Calculated properties

Compound	Symmetry	System	Theory	Theoretical smallest direct gap [eV]
Na₃SbO₄	P4̄3n	biaxial ε∥ = +1%, (111) plane	HSE06@PBE	4.077
SnPtS₄	P3m1	biaxial ε∥ = +0.8%, (0001) plane	GW (G0W0@LDA)	2.051